Calculated properties

Compound  Space group  Case  Method  Mean density of states in a window of roughly ±0.4 eV centred on EF [states/eV per atom]  E_strain [meV atom⁻¹]  Mean biaxial stress (tension positive) [GPa]
NiCo2RuSi8  C2/m  (100) biaxial strain, ε = -2%  r2SCAN meta-GGA  0.322  10.38  -6.290